Simulation summary

Crystal  Symmetry  Case  Theory  Remark  Isotropic part of the ²⁹Si hyperfine tensor [MHz]  ²⁹Si anisotropic HFCC A_aniso (A∥ = A_iso + 2A_aniso) [MHz]
diamond cubic elemental silicon  No. 227  (Se_{Si} + Ga_{Si}) complex, charge 0, spin 1/2, about C3v symmetry, nucleus: Si with 4 Si at 2.36 Å, 5.84 Å from the atom with the most spin, mean of 3 alike  r²SCAN on HSE06 geometries  probably depends on the cell's size; the isotropic part lacks core polarization  -16.8  -0.29
4H-carborundum  -  point defect Be_{C}, 4H polytype, charge +1, spin 3/2, on the quasi-cubic site of C, about C3v symmetry, nucleus: Si with 4 C at 1.87 to 1.90 Å, 4.76 Å from the atom with the most spin, mean of 3 alike  DD-PBE0 on HSE06 geometries  this charge is never the stable one; the isotropic part lacks core polarization  -4.90  -1.14
β-trisilicon tetranitride  -  point defect Os_{Si}, charge -1, spin 1/2, about Cs symmetry, nucleus: Si with 4 N at 1.68 to 1.76 Å, 2.97 Å from the atom with the most spin, mean of 2 alike  r²SCAN on HSE06 geometries  the isotropic part lacks core polarization  -24.6  -1.16
zinc-blende Si0.5Ge0.5  -  (Ga_{Si} + Ga_{Si}) complex, an ordered alloy, charge -1, spin 1/2, about C2v symmetry, nucleus: Si with 4 Ge at 2.37 to 2.41 Å, 2.37 Å from the atom with the most spin, mean of 2 alike  DD-PBE0 on HSE06 geometries  the cell is far too small for this state; the isotropic part lacks core polarization  4.07  -1.00